- h-boron nitride, magnesium–nitrogen defect pair (MgB–NB), q = 0, S = 1/2, approximately C1 symmetry, experimental lattice: PBEsol on HSE06 geometries net unpaired spin on all boron atoms combined 0.16 electrons, net unpaired spin on all magnesium atoms combined 0.01 electrons, net unpaired spin on all nitrogen atoms combined 0.83 electrons